rhombohedral SnPbSbCl in #160 | r²SCAN | volume: 31.3 Å³ per atom